PET-OMat-S (machine-learned potential) run on CaMnCl6 (space group R-3) finished: energy of formation = -1.57 eV per atom
DFT-PBEsol run on HfNbF6 (space group Fm-3m, no. 225) (remark: doubtful: a missing or small moment may come from starting with too little spin, or none) finished: energy of formation = -2.97 eV per atom
DFT-PBEsol run on In2Ga3AlAs6 (space group C222, no. 21) (remark: doubtful: the gap is so narrow that the bands may be inverted) finished: hole mass (harmonic mean over directions) = 0.054 m_e
DFT-PBEsol run on Mg3HfSe2Br6 (space group P2_1/c, no. 14) finished: density = 4.431 g/cm³, mean distance to the nearest neighbour = 2.565 Å, lattice constant a = 6.469 Å, lattice constant b = 7.712 Å, lattice constant c = 13.35 Å, β of the conventional cell = 90.02 °
DFT-PBEsol run on SnHg2Be3Se6 (space group C2, no. 5) finished: calculated band gap = 0.75 eV
MACE-MPA-0 (machine-learned potential) run on ScAu4As2 (space group P4_2/mnm, no. 136) finished: energy of formation = -0.15 eV per atom
DFT-PBEsol run on Ni2CuGa (space group P4/mmm, no. 123) finished: bulk modulus = 190 GPa
MACE-MPA-0+D3(BJ) (machine-learned potential) run on In2TeO6 (space group Cmce, no. 64) finished: volume = 12.3 Å³ per atom